DFT results

Compound & Symmetry & Case & measured & Method & Remark & Result \\
\hline
Cd5S2SeTe2 & Cm & (010) surface, 6.5 Å film & - & HISS+SOC & - & calculated direct band gap 2.595 eV \\
La$_2$NiTiO$_6$ (lanthanum nickel titanium oxide) & R$\bar{3}$ & (11$\bar{2}$0) surface plane, 11.1-Å-thick slab & - & r²SCAN & not the ground state & electron affinity (EA) 3.37 eV \\
stannic sulfide (SnS$_2$) & Fd$\bar{3}$m & - & SnS2 (CdI2 type, berndtite, P-3m1): band gap 2.2 eV & mBJ & - & calculated maximum gap around the Fermi energy 2.057 eV; calculated energy separation between the highest filled and lowest empty states 2.057 eV \\
CuAlSnSe4 & I-4 & Ge substituting for Sn, 1 in 5 & undoped CuAlSnSe4 (tetragonal): band gap 1.9 eV & DD-RSH-CAM & - & calculated maximum gap around the Fermi energy 2.051 eV; calculated energy separation between the highest filled and lowest empty states 2.051 eV \\
SrSn$_2$Se$_3$ (strontium tin selenide) & - & (010) slab, ~11 Å thick, indexed on the ordered crystal's axes, outermost Se replaced by S & - & mTASK & - & IP 4.06 eV \\
ordered Ba$_{1.5}$Sr$_{0.5}$Au$_3$ & Amm2 & - & - & r²SCAN & - & calculated electronic band gap 0.00 eV \\
Sc3AgAl3Ge2 & P-62m & (10-10) surface, 17.5 Å film & - & HSE & doubtful: it includes the strain energy of another functional's geometry & surface formation energy 1.15 J m⁻² \\
Co$_2$Zr$_3$Si$_4$ (cobalt zirconium silicide) & C2/m & - & - & r²SCAN+rVV10 & - & DOS within ~0.4 eV of E$_F$ 0.562 states/eV per atom \\
BaAgSbSe$_3$ & P2$_1$/m & (0 1 0) surface plane, 8.5-Å-thick slab & - & HISS+SOC & - & calculated direct band gap 1.935 eV \\
zinc-blende gallium(III) antimonide & - & Ta on the Ga site, Ta doping level: 12.5% & - & r²SCAN & - & a-axis length 6.178 Å; average of the 4 shortest interatomic distances from the doping site 2.722 Å; change in cell volume per atom 2.274 % \\
TaW$_3$S$_3$Se$_5$ & P3m1 & neutral antisite Ta on the W sublattice (next to 6 Se), 36-atom host supercell, chemical potentials taken from the elemental phases & - & MACE-MPA-0 (machine-learned potential) & doubtful: it includes the strain energy of another functional's geometry & defect formation enthalpy ΔH$_f$ -0.78 eV \\
aluminium diboride (AlB$_2$) & P6/mmm & Zr on the Al site, 1 of 18 replaced & - & GGA-PBEsol & - & DOS within ~0.4 eV of E$_F$ 0.115 states/eV per atom \\